{"formula": "MnP-type palladium monogermanide", "sg": "Pnma, orthorhombic", "case": "Bi at infinite dilution", "xc": "DFT-r2SCAN", "solution enthalpy ΔH_sol of bismuth [eV]": 0.90, "Bi solution enthalpy at saturation [eV]": 0.90, "Bi-induced volume change per dopant atom [Å³]": 12.2}
{"formula": "orthorhombic Fe2MnGe3", "sg": "Cmmm, orthorhombic", "case": "Bi at infinite dilution", "xc": "DFT-r2SCAN", "solution enthalpy ΔH_sol of bismuth [eV]": 1.03, "Bi solution enthalpy at saturation [eV]": 1.03, "Bi-induced volume change per dopant atom [Å³]": 10.8}
{"formula": "rhombohedral ZrYN2", "sg": "R-3m, rhombohedral", "case": "Bi at infinite dilution", "xc": "DFT-r2SCAN", "solution enthalpy ΔH_sol of bismuth [eV]": 4.16, "Bi solution enthalpy at saturation [eV]": 4.16, "Bi-induced volume change per dopant atom [Å³]": 4.4}
{"formula": "tetragonal Ta3B2", "sg": "P4/mbm, tetragonal", "case": "Bi at infinite dilution", "xc": "DFT-r2SCAN", "solution enthalpy ΔH_sol of bismuth [eV]": 4.73, "Bi solution enthalpy at saturation [eV]": 4.73, "Bi-induced volume change per dopant atom [Å³]": 5.6}
{"formula": "tetragonal Ta2HfN", "sg": "P4/nmm, tetragonal", "case": "Bi at infinite dilution", "xc": "DFT (LDA)", "solution enthalpy ΔH_sol of bismuth [eV]": 1.42, "Bi solution enthalpy at saturation [eV]": 1.44, "Bi-induced volume change per dopant atom [Å³]": 5.4}
{"formula": "tetragonal Ir4Fe", "sg": "I4/m, tetragonal", "case": "Bi at infinite dilution", "xc": "DFT-r2SCAN", "solution enthalpy ΔH_sol of bismuth [eV]": 2.59, "Bi solution enthalpy at saturation [eV]": 2.67, "Bi-induced volume change per dopant atom [Å³]": 9.1}